Simulation summary

Task: estimate the PBEsol+DMFT result for hexagonal Ba2PdNiSb2 (P-6m2, #187) (+1.2% biaxial strain in the (0001) plane).
Answer: max. long-lived d moment (PM state) 0.632 Bohr magnetons, maximum equal-time d-shell moment 1.006 Bohr magnetons and mass enhancement factor 2.739

Q: What does PBEsol+DMFT give for Pt7Pd (Fm-3m)?
A: The max. long-lived d moment (PM state) is 0.104 Bohr magnetons, the maximum equal-time d-shell moment is 0.762 Bohr magnetons and the mass enhancement factor is 1.021.